Ca3TlN [Pm-3m], (211) surface
functional: r2SCAN
work function: 2.4 eV

Si28C3As [I-43m]
functional: B3LYP
calculated band gap: 0.0 eV

BaSc2Te4 [No. 62]
functional: r²SCAN+rVV10
density: 5.49 g/cm³
energy above competing phases: -32 meV/atom
cohesive energy: 4.62 eV/atom

BaNb2O6 [Pmma], (100) surface, another cut
functional: r2SCAN
surface energy: 0.8 J/m²

Al6Ge5 [R-3c], neutral Al vacancy, Al-rich
functional: r²SCAN+rVV10
formation energy: 1.6 eV

fergusonite-type NdTaO4
functional: r2SCAN
remark: 4f moments left out
magnetic moment: 0.0 μB per atom

Al7Si16AsO48 [P1]
functional: r²SCAN+rVV10
magnetic moment: 0.0 μB per atom

SrTiSi2O7 [Cmcm]
functional: r2SCAN
depth of the self-trapped electron's level: 2.24 eV
electron self-trapping energy: 1.04 eV
self-trapping energy of an electron on a metal or metalloid: 1.04 eV